Calculated properties

1. HfCl₄ adsorbate on the clean (0001) surface of titanium, adsorbed without dissociation, 0.84/nm²: vdW-DF2 (remark: may include a change of the slab's magnetic state; at best metastable, as a reacted form is lower in r2SCAN+rVV10) closest bonding distance of adsorbate Hf to surface Ti 2.66 Å